DFT results

trigonal InGaAlAs$_3$ (#156) was studied in GGA-PBEsol, where its frequency of the lowest Γ-point optical mode (negative values denote imaginary frequencies) equals 43.95 cm-1.
Ni2Cu3Al5 (Cm) was studied in PET-OMat-S (machine-learned potential), where its frequency of the lowest Γ-point optical mode (negative values denote imaginary frequencies) equals 106.2 cm-1.
monoclinic RuNiSi$_2$ (#4) was studied in MACE-MPA-0+D3(BJ) (machine-learned potential), where its frequency of the lowest Γ-point optical mode (negative values denote imaginary frequencies) equals 130.2 cm-1.
Within PBEsol+D3, orthorhombic CaCdF$_4$ (#59) is found to have a frequency of the lowest Γ-point optical mode (negative values denote imaginary frequencies) of 93.52 cm-1.
Ag2In5 (C2/m) was studied in PET-MAD-S 1.6 (machine-learned potential), where its frequency of the lowest Γ-point optical mode (negative values denote imaginary frequencies) equals 36.58 cm-1.
Bi2SSeTe (R3m) was studied in PBE+D3(BJ), where its frequency of the lowest Γ-point optical mode (negative values denote imaginary frequencies) equals 40.08 cm-1.
Within PET-OMat-S (machine-learned potential), tetragonal TiVO$_4$ (#119) is found to have a frequency of the lowest Γ-point optical mode (negative values denote imaginary frequencies) of 88.39 cm-1.
Within MACE-MPA-0 (machine-learned potential), orthorhombic ScTaGaAl (#25) is found to have a frequency of the lowest Γ-point optical mode (negative values denote imaginary frequencies) of 74.11 cm-1.
tetragonal ordered SrHf$_{0.5}$Ti$_{0.5}$O$_3$ (#87) was studied in MACE-MPA-0 (machine-learned potential), where its frequency of the lowest Γ-point optical mode (negative values denote imaginary frequencies) equals -39.33 cm-1.
Within PET-OMat-S (machine-learned potential), orthorhombic VW$_2$N$_3$ (#38) is found to have a frequency of the lowest Γ-point optical mode (negative values denote imaginary frequencies) of 109.6 cm-1.
Within GGA-PBE, orthorhombic Ta$_2$NbSi$_6$ (#21) is found to have a frequency of the lowest Γ-point optical mode (negative values denote imaginary frequencies) of 111.7 cm-1.
orthorhombic FeBiI (#31) was studied in PET-OMat-S (machine-learned potential), where its frequency of the lowest Γ-point optical mode (negative values denote imaginary frequencies) equals 66.03 cm-1.
Sb2SSeTe (P21/m) was studied in SevenNet-0 (machine-learned potential), where its frequency of the lowest Γ-point optical mode (negative values denote imaginary frequencies) equals 22.29 cm-1.
Within PET-OMAD-S+D3(BJ) (machine-learned potential), rhombohedral ordered In$_{0.5}$Ga$_{0.5}$S$_{0.5}$Se$_{0.5}$ (#160) is found to have a frequency of the lowest Γ-point optical mode (negative values denote imaginary frequencies) of 40.85 cm-1.
tetragonal SnSi$_2$Ge$_3$ (#119) was studied in SevenNet-0 (machine-learned potential), where its frequency of the lowest Γ-point optical mode (negative values denote imaginary frequencies) equals 63.09 cm-1.
Within GGA-PBE, rhombohedral PbSnSTe (#160) (remark: doubtful) is found to have a frequency of the lowest Γ-point optical mode (negative values denote imaginary frequencies) of 25.95 cm-1.
Within PET-MAD-S 1.6 (machine-learned potential), PtPdGe2 (Pmn21) is found to have a frequency of the lowest Γ-point optical mode (negative values denote imaginary frequencies) of 62.95 cm-1.
In8Se5S3 (Cm) was studied in PET-OMAD-S+D3(BJ) (machine-learned potential), where its frequency of the lowest Γ-point optical mode (negative values denote imaginary frequencies) equals 32.60 cm-1.
rhombohedral BaPbSSe (#160) was studied in GGA-PBE, where its frequency of the lowest Γ-point optical mode (negative values denote imaginary frequencies) equals 37.40 cm-1 and its average electronic part of the relative permittivity equals 7.870.
Within MACE-MPA-0 (machine-learned potential), hexagonal AuCuSn$_2$ (#187) is found to have a frequency of the lowest Γ-point optical mode (negative values denote imaginary frequencies) of 40.79 cm-1.
Within PET-OMat-S (machine-learned potential), Pb3SSeTe (Imm2) is found to have a frequency of the lowest Γ-point optical mode (negative values denote imaginary frequencies) of -60.52 cm-1.
monoclinic VMoNi$_4$ (#12) was studied in GGA-PBE, where its frequency of the lowest Γ-point optical mode (negative values denote imaginary frequencies) equals 129.6 cm-1.